{"compound": "the aqueous cleavage of the Si-Si bond of SiH(OSiH3)(SiH3)-SiH3 (a cluster model of silicon's native oxide) by F⁻ with NH4⁺", "system": "3 further explicit waters, etchant at 1 mol/L, its parts already together, associative path", "method": "PBE0-D3(BJ)/SMD//B3LYP-D4", "remark": "this method missed its lab check", "largest free energy barrier at 25 °C measured from the reactants or any preceding minimum [kJ mol⁻¹]": 81.7, "decadic logarithm of the Eyring–Polanyi rate per bond in s⁻¹ at 25 °C with the pre-formed etchant complex at 1 mol dm⁻³": -1.5}
{"compound": "fragmentation SiBr3CH3(a) → SiBr3(a) + CH3(a) on (210)-oriented HfSi with silicon termination (axis convention b < c < a)", "method": "harmonic transition-state theory on RPBE//rev-vdW-DF2", "remark": "the path may rise further; only an estimate, as no saddle converged; further bonds break past the saddle", "200 °C forward rate constant, log10(k/s⁻¹)": 11.7, "300 °C forward rate constant, log10(k/s⁻¹)": 11.8, "400 °C forward rate constant, log10(k/s⁻¹)": 11.8, "log10 of the reverse rate constant in s⁻¹ at 300 °C, per site at unit coverages": 9.0, "log10 of the reactive sticking coefficient at 300 °C": -6.2}
{"compound": "amorphous In-Ga-Zn oxide (In:Ga:Zn = 10:1:1)", "system": "O atom (bonded to 3 In; 3.34 Å from the defect) at interstitial H (charge +1; as a hydroxyl; nearest metals In at 2.6 Å, Ga at 2.7 Å, In at 2.7 Å, In at 3.3 Å and In at 3.4 Å)", "method": "LAK on r2SCAN geometries", "remark": "such values missed their lab check; a learned potential made the glass; includes a lasting rearrangement of the glass", "¹⁷O NMR quadrupolar coupling parameter C_Q [MHz]": 3.62}
{"compound": "near-interface Ge dangling bond backed by three Ge, HfO2 on Ge(001)", "system": "0.7 Å into the Ge from interface 2, the lower (001) face of Ge against HfO2, total charge 0, reaction: Ge-H + H′2 → Ge-H′ + HH′", "method": "r²SCAN", "remark": "one path at one site in one model; an end point may not be fully relaxed; more than one step, with one saddle converged; the path dips below its start; only H's modes are counted; not checked against measurements", "ZPE correction to E_a,fwd with ordinary hydrogen (protium) [eV]": 0.002, "ZPE correction to E_a,fwd with D in place of H [eV]": 0.001, "zero-point contribution to the barrier of the back reaction with hydrogen [eV]": -0.005, "ZPE(transition state) − ZPE(final state) for deuterium [eV]": -0.003, "ZPE correction to the reaction energy (H) [eV]": 0.006, "ZPE correction to the reaction energy (D) [eV]": 0.004}
{"compound": "initially unpassivated ZrN(100) with sulfur adsorbed to an areal density of 19.1 atoms/nm²", "system": "0.84 nm² cell", "method": "r2SCAN+rVV10", "remark": "a rebuilt layer, which a real surface needn't reach; the slab may be too thin", "mean Bader charge on the unmodified surface, lifted Zr bonded to 4 added S [e]": 1.96, "mean Bader charge after the modification, lifted surface Zr bonded to 4 S of the added atoms [e]": 2.22, "mean interatomic distance r(Zr–N) in the unmodified structure for back bonds that remain intact when surface Zr binds 4 added S and is lifted [angstrom]": 2.318, "average length of the intact Zr–N back bonds after surface modification (lifted surface Zr bonded to 4 added S) [angstrom]": 2.095}
{"compound": "CoSi2", "space_group": "Fm-3m", "system": "F trapped at a vacancy of Co, F next to 2 Si, including the vacancy's formation, F taken from HF with release of H2, removed Co referred to the pure element", "method": "RPBE on rescaled r2SCAN geometries", "remark": "not checked against measurements", "dissolution energy neglecting zero-point vibrations [eV]": 3.33, "dissolution energy with r2SCAN zero-point correction [eV]": 3.27}
{"compound": "amorphous In2O3", "system": "In atom (bonded to 5 O; 3.70 Å from the defect) at interstitial H (charge +1; as a hydroxyl; nearest metals In at 2.4 Å, In at 2.7 Å, In at 2.8 Å, In at 2.9 Å and In at 3.7 Å)", "method": "HSE06 on r2SCAN geometries", "remark": "such values missed their lab check, which had only other elements; a learned potential made the glass", "QCC C_Q for In-115 [MHz]": -132}
{"compound": "bare Ni(111)", "system": "ordered monolayer of the carboxylic acid C7HF5O2 (R-COOH → RCOO* + ½ H2, R = pentafluorophenyl), 3.21 molecules per nm², 2 per cell", "method": "optB88-vdW on rev-vdW-DF2 geometries", "remark": "not checked against measurements; noisy by about 0.05 eV", "work function Φ of the uncoated substrate [eV]": 5.38}
{"compound": "OH adsorbed on bare IrO2(110)", "system": "coverage 0.83 per nm², intact", "method": "r2SCAN+rVV10", "remark": "the program warned about an electronic state; the thin slab distorts", "net charge of the adsorbed species by Bader partitioning [e]": -0.40, "ΔWF on adsorption [eV]": 0.24, "absolute net spin population of the adsorbate from Hirshfeld analysis [μ_B]": 0.00}
{"compound": "single O adatom supported on a MoTe2 monolayer sheet", "method": "GGA-PBEsol", "remark": "not checked against measurements", "adsorption energy referenced to the isolated gas-phase atom (negative if bound) [eV]": -3.342}
{"compound": "N1 W1", "space_group": "No. 221", "system": "Br_i, most stable site, Br takes a site of N and pushes that atom out, Br next to 3 W and 7 N, host N/W displaced off the lattice sites, Br taken from Br2 gas", "method": "PBEsol on rescaled r2SCAN geometries", "remark": "not checked against measurements; the lowest interstitial has a host atom off its site, which may take a high barrier to reach; in the undisturbed crystal it would dissolve less, bind to vacancies much more strongly and perhaps move faster; the small cell strains the interstitial, raising its energy", "dissolution energy neglecting zero-point vibrations [eV]": 4.86, "dissolution energy with r2SCAN zero-point correction [eV]": 4.89}
{"compound": "a-GeSe", "system": "one Ar atom, at one cell's bottleneck, in a ring of 11 Ge and 5 Se atoms, centred 1.83 Å from the nearest atom of the undisturbed glass, closest contact Ar to Se 3.00 Å, at the transition state", "method": "r2SCAN+rVV10", "remark": "a learned potential made the glass; the top is approximate, as no saddle converged", "highest harmonic normal-mode frequency of the gas species with the glass network fixed [cm-1]": 210, "rigid-host harmonic frequency ω of guest mode 2 (in descending order of frequency) [cm-1]": 80}
{"compound": "Si3 Ti5", "space_group": "No. 193", "system": "interstitial S diffusion, in the fastest direction, along [001]", "method": "RPBE + harmonic transition-state theory on rescaled r2SCAN geometries and vibrations", "remark": "not checked against measurements; a lower path may have been missed", "log10 of the diffusion coefficient in m²/s at 100 °C": -48.2, "log10 of the diffusion coefficient in m²/s at 400 °C": -29.5, "log10 of the diffusion coefficient in m²/s at 800 °C": -20.8, "activation energy for diffusion from the Arrhenius slope at 400 °C [eV]": 3.10, "common logarithm of the diffusion frequency factor D₀ in m²/s at 400 °C": -6.3}
{"compound": "low-density amorphous InGaZnO4 (5.24 g/cm³)", "system": "In atom (bonded to 5 O; to 6 O without the defect; 2.87 Å from the defect) at an O vacancy with one H 3.9 Å away (charge -1; as H on metal; the missing O was bonded to 2 In and 1 Ga; the metals nearest to the vacant site are In at 1.6 Å, In at 2.0 Å, In at 2.9 Å, In at 3.5 Å and Ga at 3.5 Å)", "method": "HSE06 on r2SCAN geometries", "remark": "such values missed their lab check, which had only other elements; a learned potential made the glass; metals trap two of the electrons, and in HSE06 such forms are almost never as stable as charge +1", "QCC C_Q for In-115 [MHz]": 428}
{"compound": "ordered Ga0.25Al0.75P", "space_group": "No. 215", "system": "Si_P, an ordered alloy, with the pure elements as reservoirs", "method": "r2SCAN with HSE06 band edges", "remark": "not checked against measurements", "E_form (E_F at midgap) [eV]": 2.43, "equilibrium charge state for a mid-gap Fermi level [e]": -1}
{"compound": "clean Mo(110) surface", "system": "band of the symmetric Mo-C stretch of CH2 bonded to C and three Mo (mixed with the skeletal bend at CH2 bonded to C and three Mo; skeletal bend at Mo bonded to C and 10 Mo; one mode per cell) at the reacting site after the step ZnEt2 → ZnEt* + Et*, 1.1 nm² cell", "method": "GGA-PBEsol", "remark": "not checked against measurements; the product may have lower forms", "IR intensity per cell with the field normal to the surface [km/mol]": 0.0}